DFT results

Formula & Symmetry & Theory & Formation energy [eV atom⁻¹] \\
\hline
Fe2Co3Al & P4/mmm & DFT-r2SCAN & -0.32 \\
Cs2Pd & Fm-3m & DFT-PBEsol & 0.14 \\
MgCoIrS4 & Imma & DFT-r2SCAN & -0.79 \\
CrFe3Si4 & P21 & DFT-r2SCAN & -0.24 \\